Simulation summary

Q: What does r²SCAN+rVV10 give for amorphous Hf73Al27 oxynitride with 40% N (remark: a learned potential made the glass)?
A: The electronic dielectric constant εel is 5.20 and the static dielectric constant κ is 22.4.

Task: estimate the r²SCAN+rVV10 result for amorphous Zr70La16Si14 oxide (remark: a learned potential made the glass).
Answer: electronic dielectric constant εel 4.25 and static dielectric constant κ 21.6

Q: What does r²SCAN+rVV10 give for GeAsSe glass (atomic ratio Ge:As:Se = 29:38:33) (remark: a learned potential made the glass)?
A: The average BEC of As is -0.04 e, the average BEC of Ge is 2.01 e and the average BEC of Se is -1.72 e.

Q: What does r²SCAN+rVV10 give for La–Al–O–N glass (27.7 at.% La, 17.7 at.% Al, 27.9 at.% O and 26.8 at.% N) (remark: a learned potential made the glass; this method failed its lab check; its conductivities tend to be low)?
A: The Allen-Feldman thermal conductivity at 100 K is 0.368 W/m·K, the Allen-Feldman thermal conductivity at 150 K is 0.502 W/m·K, the Allen-Feldman thermal conductivity at 200 K is 0.599 W/m·K, the Allen-Feldman thermal conductivity at 250 K is 0.667 W/m·K, the Allen-Feldman thermal conductivity at 400 K is 0.772 W/m·K and the Allen-Feldman thermal conductivity at 500 K is 0.803 W/m·K.

Q: What does r²SCAN+rVV10 give for amorphous In68Ga32 oxide (remark: a learned potential made the glass)?
A: The isochoric specific heat capacity from harmonic phonons at 100 K is 0.176 J/g·K, the isochoric specific heat capacity from harmonic phonons at 150 K is 0.255 J/g·K, the isochoric specific heat capacity from harmonic phonons at 200 K is 0.315 J/g·K, the isochoric specific heat capacity from harmonic phonons at 250 K is 0.359 J/g·K, the isochoric specific heat capacity from harmonic phonons at 300 K is 0.391 J/g·K and the isochoric specific heat capacity from harmonic phonons at 400 K is 0.431 J/g·K.

Q: What does r²SCAN+rVV10 give for In15.4Zn13.8Hf11.3O59.5 glass (remark: a learned potential made the glass)?
A: The density ρ is 7.39 g cm⁻³.

Q: What does hybrid DFT (HSE06) give for a N-on-O substitution in GeO2 glass (remark: this method missed its lab check; a learned potential made the glass; only 2 of 6 sites gave a value)?
A: The SD of vertical charge transition level from E_VBM across defect sites (q: +1 → 0) is 0.23 eV.

Q: What does r²SCAN+rVV10 give for AsSbTe glass (atomic ratio As:Sb:Te = 38:23:39) (remark: a learned potential made the glass)?
A: The density ρ is 5.580 g cm⁻³, the Young's modulus E is 22.975 GPa, the mean coordination number (MCN) is 2.687, the average bond length is 2.712 Å and the formation energy is 0.073 eV atom⁻¹.